We ran HSE06 on As_O in cubic In2O3 (remark: the host's gap may be too narrow; not checked against measurements) and found that its E(+1/+3) - E_VBM is 1.99 eV and its E_CBM - E(+1/+3) is 0.62 eV. We ran HSE06 on Fe on Si's site in zinc-blende GeSi in F-43m (remark: less sure for a partly filled d or f shell; a charge may not be stable; this method missed its lab check) and found that its E(-2/-1) - E_VBM is 0.80 eV and its E_CBM - E(-2/-1) is 0.30 eV. When Cr_Hf in monoclinic HfO2 is calculated with r²SCAN with HSE06 band edges (remark: less sure for a partly filled d or f shell; the host's gap may be too narrow; this method missed its lab check), the E(-2/-1) - E_VBM is 4.68 eV and the E_CBM - E(-2/-1) is 1.01 eV. We ran DD-RSH-CAM on Ba_Ce in ceria (CeO2) in Fm-3m (remark: r2SCAN misplaces the host's 4f levels) and found that its E(0/+2) - E_VBM is 1.60 eV, its E_CBM - E(0/+2) is 3.53 eV, its E(-2/0) - E_VBM is 1.82 eV and its E_CBM - E(-2/0) is 3.31 eV. When Y substitutional at the Se site of freestanding single-layer 1T-PtSe2 is calculated with dielectric-dependent range-separated hybrid r²SCAN (remark: the same atoms are lower as another defect; such values missed their lab check), the E(0/+1) - E_VBM is 0.72 eV, the E_CBM - E(0/+1) is 1.76 eV, the vacuum-referenced (+1/0) charge transition level is -5.72 eV, the E(-1/0) - E_VBM is 1.23 eV, the E_CBM - E(-1/0) is 1.24 eV and the vacuum-referenced (0/-1) charge transition level is -5.21 eV. When an extra Cu atom in amorphous ZrSiO4 (mean over cells' lowest sites) is calculated with HSE06 on r²SCAN geometries (remark: not checked against measurements; a learned potential made the glass), the E(+1/+2) - E_VBM is 2.32 eV. When Vac_O in B1 MgO (in its lowest form at each charge) is calculated with HSE06 (remark: not checked against measurements), the E(0/+1) - E_VBM is 3.78 eV, the pressure dependence of the (+1/0) level above EV, d(ET − EV)/dP is -2 meV/GPa and the pressure coefficient of the (+1/0) transition level relative to the conduction band, as depth below the CBM is 67 meV/GPa. We ran r²SCAN+rVV10 on substitutional defect Cu_Te in an unsupported 2H-MoTe2 sheet one monolayer thick (remark: such values missed their lab check) and found that its E(0/+1) - E_VBM is 0.18 eV, its E_CBM - E(0/+1) is 1.00 eV, its vacuum-referenced (+1/0) charge transition level is -4.90 eV, its E(-1/0) - E_VBM is 0.83 eV, its E_CBM - E(-1/0) is 0.34 eV and its vacuum-referenced (0/-1) charge transition level is -4.25 eV. We ran r²SCAN+rVV10 with spin–orbit coupling on substrate-free 1L 2H-WS2 with one Cu adatom (remark: such values missed their lab check) and found that its E(0/+1) - E_VBM is 0.99 eV, its E_CBM - E(0/+1) is 0.72 eV, its vacuum-referenced (+1/0) charge transition level is -4.74 eV, its E(-1/0) - E_VBM is 2.08 eV, its E_CBM - E(-1/0) is -0.37 eV and its vacuum-referenced (0/-1) charge transition level is -3.64 eV. When Vac_Si in Si2N2O in Cmc2_1 (net spin 0 μB at charge 0 and 1 μB at charge -1, in a metastable form at charge 0) is calculated with DD-r²SCAN (remark: one charge is never the lowest (negative U)), the E(-1/0) - E_VBM is 1.74 eV and the E_CBM - E(-1/0) is 6.31 eV. We ran HSE06 on the N_O defect in a-In-Ga-Zn-O with a cation ratio of In:Ga:Zn = 1:1:2 (at an O site originally bonded to Ga at 1.92 Å, Zn at 1.94 Å, Zn at 2.03 Å, In at 2.20 Å) (remark: a learned potential made the glass; not checked against measurements, and a related check on crystals missed; one site in one model) and found that its E(-1/+1) - E_VBM is 1.46 eV. When Mo_Si in diamond cubic Si in Fd-3m (in its lowest form at each charge) is calculated with r2SCAN (remark: one charge would lose its carrier to a band), the E(-1/0) - E_VBM is 0.81 eV, the pressure dependence of the (0/-1) level above EV, d(ET − EV)/dP is -13 meV/GPa and the pressure coefficient of the (0/-1) transition level relative to the conduction band, as depth below the CBM is -5 meV/GPa. Experimentally, Si (Fd-3m) has a defect level above the valence band of 0.3 eV (for Mo, acceptor). When Pd_i in m-ZrO2 is calculated with DD-RSH-CAM (remark: a lower state may be missing; less sure for a partly filled d or f shell; this method missed its lab check), the E(+1/+2) - E_VBM is 3.60 eV, the E_CBM - E(+1/+2) is 2.68 eV, the E(0/+1) - E_VBM is 4.00 eV and the E_CBM - E(0/+1) is 2.29 eV. When N substitutional at the Se site of freestanding single-layer 1T-SnSe2 is calculated with dielectric-dependent range-separated hybrid r²SCAN (remark: such values missed their lab check), the E(0/+1) - E_VBM is 1.09 eV, the E_CBM - E(0/+1) is 1.27 eV, the vacuum-referenced (+1/0) charge transition level is -5.96 eV, the E(-1/0) - E_VBM is 1.45 eV, the E_CBM - E(-1/0) is 0.91 eV and the vacuum-referenced (0/-1) charge transition level is -5.59 eV. When Pd on Zn's site in wurtzite ZnO in P63mc is calculated with HSE06 (remark: less sure for a partly filled d or f shell; the host's gap may be too narrow), the E(0/+1) - E_VBM is 1.21 eV and the E_CBM - E(0/+1) is 1.34 eV. When substitutional O2 on the S site in freestanding single-layer 1T-HfS2 is calculated with r²SCAN+rVV10 with spin–orbit coupling (remark: such values missed their lab check), the E(-2/0) - E_VBM is 1.08 eV, the E_CBM - E(-2/0) is 0.49 eV and the vacuum-referenced (0/-2) charge transition level is -5.56 eV. We ran DD-r²SCAN on Mo_Ga in wurtzite GaN in P6_3mc (in its lowest form at each charge) (remark: not checked against measurements) and found that its E(+2/+3) - E_VBM is 0.96 eV, its pressure dependence of the (+3/+2) level above EV, d(ET − EV)/dP is -14 meV/GPa and its pressure coefficient of the (+3/+2) transition level relative to the conduction band, as depth below the CBM is 52 meV/GPa. We ran rev-vdW-DF2 on vanadium on W's site beside O on Se's site in free-standing monolayer 2H-WSe2 (remark: depends on the cell's size; such values missed their lab check) and found that its E(0/+1) - E_VBM is -0.29 eV, its E_CBM - E(0/+1) is 1.88 eV and its vacuum-referenced (+1/0) charge transition level is -5.60 eV. When chlorine atom replacing bismuth in a free-standing BiOCl monolayer is calculated with r²SCAN+rVV10 with spin–orbit coupling (remark: one charge is never the lowest in HSE06 (negative U); such values missed their lab check), the E(-1/0) - E_VBM is 1.40 eV, the E_CBM - E(-1/0) is 1.45 eV and the vacuum-referenced (0/-1) charge transition level is -6.34 eV. We ran r²SCAN+rVV10 with HSE06 band edges on Si_Se in GeAsSe in Pnna (remark: a charge may not be stable) and found that its E(-1/0) - E_VBM is 1.59 eV, its E_CBM - E(-1/0) is 0.68 eV, its E(-2/-1) - E_VBM is 1.68 eV and its E_CBM - E(-2/-1) is 0.59 eV. We ran HSE06 on a vacancy of S beside a vacancy of S across the layer in free-standing monolayer GeS (puckered) (remark: the defect holds the carrier little better than the perfect sheet does; an unsure charge correction; such values missed their lab check) and found that its E(+1/+2) - E_VBM is -0.39 eV, its E_CBM - E(+1/+2) is 2.85 eV and its vacuum-referenced (+2/+1) charge transition level is -5.99 eV. We ran r²SCAN with HSE06 band edges on Mn_i in ZnInGaO4 in R3m (remark: a lower state may be missing; less sure for a partly filled d or f shell; an unsure finite-size correction; the host's gap may be too narrow; the guest may have taken a host atom's site) and found that its E(+3/+4) - E_VBM is 0.45 eV, its E_CBM - E(+3/+4) is 2.57 eV, its E(+2/+3) - E_VBM is 1.86 eV and its E_CBM - E(+2/+3) is 1.16 eV. We ran r²SCAN with HSE06 band edges on Se_N in alpha-Si3N4 (on the 6c site with 3 Si neighbours at a mean 1.73 Å) (remark: an unsure finite-size correction; a charge may not be stable; the host's gap may be too narrow; this method missed its lab check) and found that its E(-3/-2) - E_VBM is 5.02 eV and its E_CBM - E(-3/-2) is 1.11 eV. When F_i in zinc-blende GaP in F-43m is calculated with r²SCAN with HSE06 band edges (remark: a lower state may be missing), the E(-1/+1) - E_VBM is 0.50 eV and the E_CBM - E(-1/+1) is 1.76 eV.